compound	symmetry	system	functional	remark	result
Ti4TaFe5	P4/mmm	(110) surface, 6.2 Å thick film	DFT (PBEsol)	-	surface energy 2.8 J/m²
YFeIn5	P4/mmm	neutral B interstitial, 28-atom cell, from the pure elements	HSE06 hybrid DFT	doubtful: it includes the strain energy of another functional's geometry	formation energy 2.2 eV
Hg3CdSeSTe2	Pm	-	DFT (PBEsol)	-	volume 31 Å³ per atom
Co2Zn2Ga	P4/mbm	(100) surface, 5.9 Å film	HSE06 hybrid DFT	-	density of states within about 0.2 eV of the Fermi level 0.331 states/eV per atom; spin polarisation near the Fermi level 16.13 %; largest spin moment on one atom 1.903 μB
Au13Cu3	Amm2	neutral vacant Au site (site 2 of 7), 32-atom supercell, Au-rich conditions	PET-MAD-S 1.6 (machine-learned potential)	-	formation energy 0.6 eV
GaSn2Sb	I-42d	Pb substituting for Ga, 1/8 substitution	HSE06 hybrid DFT	doubtful: it includes the strain energy of another functional's geometry	substitution energy 0.9 eV
CaPdPtGe2	I-4m2	-	SevenNet-0 (machine-learned potential)	-	lowest optical phonon at the zone centre (negative if imaginary) -29.11 cm⁻¹
La4Te7	Cmm2	neutral vacant Te site (6-fold site), calculated in a cell of 33 atoms	DFT (PBEsol)	doubtful: it relaxed to a cell whose proportions differ from the given one's by over 8%	density of states within about 0.4 eV of the Fermi level 0.202 states/eV per atom